| crystal | space group | system | functional | remark | result | measured |
|---|---|---|---|---|---|---|
| chalcopyrite ZnSiAs2 | I-42d | - | r²SCAN | - | lattice parameter a 5.607 Å; cell parameter along the c axis 10.93 Å; crystallographic density D$_x$ 4.706 g/cc; mean nearest-neighbour distance 2.387 Å | a = 5.611 Å (chalcopyrite, 298 K), density = 4.7 g/cm³ (chalcopyrite) |
| Bi$_2$SeTe$_2$ | C2/m | - | r²SCAN+D3(BJ) | - | lattice parameter a 7.452 Å; lattice parameter b 4.301 Å; cell parameter along the c axis 10.59 Å; crystallographic density D$_x$ 7.571 g/cc; mean nearest-neighbour distance 3.050 Å; mean bond length at the Bi site for 6-fold coordination 3.068 Å | Bi2SeTe2 (kawazulite, R-3m): density = 8.08 g/cm³ (calculated from X-ray cell) |
| HfAuAl | P$\bar{6}$m2 | - | PBEsol | without LO-TO splitting | highest-frequency Γ mode without LO–TO splitting 337 1/cm | - |
| SrCdSbH | P3m1 | - | DD-r²SCANH | - | calculated minimum direct energy gap 2.019 eV | - |
| Rb2CaMgF6 | Fm-3m | at 3 GPa | r²SCAN | - | lowest zone-centre optic mode frequency (negative when imaginary) 86.03 1/cm | - |
| Na2MgZrS4 | P2/m | on the lattice of Na2MgZrSe4 | PBEsol | - | lowest zone-centre optic mode frequency (negative when imaginary) 38.87 1/cm; direction-averaged optical dielectric constant 5.980; directionally averaged long-wavelength refractive index 2.445 | - |
| In$_4$Co$_4$BiSb$_3$ | P$\bar{4}$3m | - | r²SCAN+SOC | - | cell volume per atom 19.8 Å³/atom | - |
| InGeS | P4/nmm | at the lattice parameters of YGeS | HSE06 | - | calculated band gap E$_g$ 0.00 eV | - |